Simulation summary

Calculations on a sheet of PdNb2Te6 (space group C2/m) (2 layers) with mTASK yield a WF of 4.5 eV.
With PBEsol, we obtain for a Mg₈Au₃Sn₂(010) slab (space group Cmmm, orthorhombic) (6.8 Å film) a WF of 4.4 eV.
With r²SCAN, we obtain for the (11-20) surface of VGe2 (space group P6222) (4.0 Å film) a WF of 4.6 eV.
Calculations on a LiNi₂Si(110) slab (space group Fm-3m, cubic) (3.9 Å film) with mBEEF yield a WF of 3.9 eV.